Computed values

C12H18Cd2Cl4N6S2 (space group P-1) was studied in OFR2 (remark: doubtful), where its CBM effective mass equals 2.97 m_e.
Within TM, InGa4P3Bi2 (space group R3m) (remark: doubtful: it includes the strain energy of another functional's geometry) is found to have an E_f of -0.03 eV per atom.